First-principles data

rhombohedral Mn2Co4AlGe [R-3m] / RPA@PBEsol (remark: doubtful: it includes the strain energy of another functional's geometry) / ΔH_f -0.27 eV atom⁻¹
monoclinic La4AgPdSn8 [Cm] / MACE-MPA-0 (machine-learned potential) / ΔH_f -0.66 eV atom⁻¹
trigonal Cr2BiTe6 [P-31m], spins ferromagnetic / DFT-PBEsol / ΔH_f -0.10 eV atom⁻¹
orthorhombic ZnSnN2 [Pna21] / SevenNet-0+D3(BJ) (machine-learned potential) / ΔH_f -0.10 eV atom⁻¹
orthorhombic In2Ga2Se3S [Fmm2] / mBEEF (remark: doubtful: it includes the strain energy of another functional's geometry) / ΔH_f -0.49 eV atom⁻¹
monoclinic Ca2Pt6Si [C2/m] / PET-OMat-S (machine-learned potential) / ΔH_f -0.83 eV atom⁻¹
monoclinic In5Ga3Te8 [Pm] / DFT-PBEsol / ΔH_f -0.24 eV atom⁻¹
orthorhombic Cs2PtTe2 [Immm] / DFT-HSE06 (remark: doubtful: it includes the strain energy of another functional's geometry) / ΔH_f -0.98 eV atom⁻¹
monoclinic dicesium plutonyl tetrachloride [C2/m] / DFT-r2SCAN (remark: doubtful: it includes the strain energy of another functional's geometry) / ΔH_f -2.35 eV atom⁻¹
Rb2VBr2I4 [I4/mmm] / DFT-PBEsol / ΔH_f -1.18 eV atom⁻¹
trigonal Ca2BiI [P3m1] / SCAN / ΔH_f -1.31 eV atom⁻¹
tetragonal InAlAsSb [P4/mmm] / optB88-vdW / ΔH_f -0.03 eV atom⁻¹